compound, symmetry, system, method, acceptor level (0/−) above Ev [eV], acceptor level (0/−) below Ec [eV]
monoclinic silver zinc indium telluride (AgZnInTe3), No. 8, Vac_Ag defect, HSE06, 0.03, 0.99